crystal, symmetry, functional, calculated E_gap [eV]
monoclinic AgAuS, C2/m, HSE06, 1.82
monoclinic Ga2Se2S, Cc, HSE06, 2.68